CsY₂InSe₄ (Pm, No. 6) by DFT (r2SCAN) => density 4.75 g/cm^3, E_hull (compound itself excluded from the hull) 35 meV/atom, E_coh per atom 4.45 eV per atom
Hf₃Zr₃O₁₀Se₂(210) surface (Pc, No. 7) by r²SCAN+rVV10 => surface energy σ 1.58 J m⁻²
YBiFeCrO₆ (Pc, No. 7) by hybrid DFT (HSE06) => ΔHf -2.22 eV per atom
SrCaU₂O₈ (C2/m, No. 12) by DFT (r2SCAN) => calculated Eg 2.38 eV
Ni₉Al₂O₁₂ (C2/m, No. 12) by r²SCAN+U => shear modulus of elasticity 109 GPa, E-modulus 277 GPa
Ba₃(P₂S₆)S (P6₃, No. 173) by r²SCAN+rVV10 => shear modulus of elasticity 9 GPa, E-modulus 24 GPa
PtScO₂ (R-3m, No. 166) by DFT (r2SCAN) => bulk modulus K 176 GPa
Hf₇O₁₃(CO₃) (P2₁, No. 4) by DFT (r2SCAN) => shear modulus of elasticity 82 GPa, E-modulus 203 GPa
NaLiZnGeO4 (I-4) by r²SCAN+rVV10 => density 4.11 g/cm^3, E_coh per atom 4.42 eV per atom
TiSnO₄ (Cmmm, No. 65) by hybrid DFT (HSE06) => ΔHf -2.41 eV per atom
BeWN2 (P63mc) by DFT (r2SCAN) => calculated Eg 1.37 eV
MgZnO₂ (P3m1, No. 156) by the study of doping limits (r²SCAN, against HSE06's band edges) => n-type pinning energy below the CBM -1.18 eV, p-type dopability limit above the valence band edge 0.32 eV, lower of the n-type and p-type doping limits -1.18 eV
Heusler HoPd₂Sn(111) surface by DFT (r2SCAN) => surface energy σ 1.29 J m⁻²
Ni₉Al₆Si₁₀ (R-3m, No. 166) by DFT (r2SCAN) => shear modulus of elasticity 90 GPa, E-modulus 228 GPa
Tl₇HgRu₈O₂₈ (R-3m, No. 166), neutral O vacancy, under oxygen-rich conditions by DFT (r2SCAN) => formation energy E_f 0.20 eV
CuAl (Pmma), (011) surface by DFT (r2SCAN) => surface energy σ 1.13 J m⁻²
CaLa₃Ga₄(001) surface (Pmmn, No. 59) by r²SCAN+rVV10 => work function Φ 2.84 eV
Na₂IrB (Immm, No. 71) by DFT (r2SCAN) => ΔHf 0.29 eV per atom
BaPdS (I4/mmm, No. 139), neutral S vacancy by DFT (r2SCAN) => change in net magnetic moment per vacancy 0.00 μ_B
KNi₂Al₂SbSi₂O₁₂ (C2, No. 5) by r²SCAN+U => average volume per atom 12.5 Å^3/atom
Cs₂NaLi₄SbTe₂ (I4/mmm, No. 139) by HSE06+D3 => average volume per atom 26.2 Å^3/atom
MnTi2O6 (Fddd), (131) surface, on: cation, u: Mn 0 by r²SCAN+U with 0 eV on Mn => H₂O adsorption energy (ΔE_ads) at a cationic metal or metalloid center -1.06 eV, NH₃ adsorption energy (ΔE_ads) at a cationic metal or metalloid center -1.47 eV, adsorption energy difference (H₂O minus NH₃) at a metal or metalloid cation site 0.42 eV
Ba₃LaH₉ (P3m1, No. 156), neutral La vacancy, under lanthanum-rich conditions by DFT (r2SCAN) => formation energy E_f 5.41 eV
Sc₅Pt₉Si₇(20-21) surface (P-6, No. 174) by DFT (r2SCAN) => surface energy σ 1.68 J m⁻²
Sr₁₅HgSn₈O₃₂ (Pm, No. 6) by r²SCANh => magnetic moment 0.00 Bohr magnetons per atom
L12 TiPt3 (Pm-3m), (221) surface by DFT (r2SCAN) => surface energy σ 2.17 J m⁻²
BaThSnO (P4/nmm) by r²SCAN+rVV10 => density 7.35 g/cm^3, E_hull (compound itself excluded from the hull) 200 meV/atom, E_coh per atom 5.60 eV per atom, N(EF) 0.37 per eV per atom
TlSbO3 (R-3) by vdW-DF3-opt2 => ΔHf -1.34 eV per atom
MgRhIr₂O₈ (Immm, No. 71) by DFT (r2SCAN) => maximum magnetic moment on an individual atom 0.49 μ_B, μ0M 0.00 T, Fermi-level spin polarization magnitude 0.00 %, ferromagnetic stabilization energy relative to the lowest competing magnetic order -13 meV per magnetic atom
Sr2SnGeO6 (I4/m), (001) surface by DFT (r2SCAN) => surface energy σ 1.27 J m⁻²
Mn₇Ge₄ (P6₃/mmc, No. 194) by DFT (r2SCAN) (remark: the magnetic order is undecided) => magnetic moment 0.81 Bohr magnetons per atom
Nb₇SeS₂ (C2/m, No. 12) by DFT (r2SCAN) => magnetic moment 0.00 Bohr magnetons per atom